{"formula": "near-interfacial Si-site C in the SiO2/4H-SiC(11-20) system", "case": "at a depth of 2.1 Å in amorphous SiO2 from interface 2, 4-fold coordinated by O", "xc": "TASK", "remark": "one site in one model; not converged with the cell's size; the same calculation in HSE06 missed its lab check", "U_eff (q = +1) [eV]": 1.12}